DFT results

Calculations on ordered Ga0.25Al0.75P (Pmm2) (+1.5% biaxial strain parallel to (100), zero out-of-plane strain) with GGA-PBEsol yield a computed band gap of 1.43 eV. With TM, we obtain for Y2C3N6 (C2/m) (+2% strain applied along the [010] axis) a computed band gap of 2.44 eV.